## monoclinic HfO2, S substituting for O adjacent to a F interstitial defect, charge 0, spin 1/2, on the O site with 3 Hf at a mean 2.08 Å, about C1 symmetry, nucleus: Hf with 6 O at 2.12 to 2.31 Å, 1 F at 2.24 Å and 1 S at 2.45 Å, 2.45 Å from the atom with the most spin
PBEsol on HSE06 geometries results
remark: this charge is never the stable one; the isotropic part lacks core polarization
¹⁷⁷Hf isotropic hyperfine parameter a_iso: 17.0 MHz
¹⁷⁷Hf dipolar HFC A_dip (A∥ = A_iso + 2A_dip): 2.37 MHz